compound	space group	case	theory	remark	surface energy [J/m²]
CoH₆LaSr (110) surface	F4̄3m	7.7 Å film	LDA	doubtful: it includes the strain energy of another functional's geometry	0.99
BaCrO₄ (100) surface	Pnma	4.5 Å film	CHGNet 0.3.0 (machine-learned potential)	-	0.23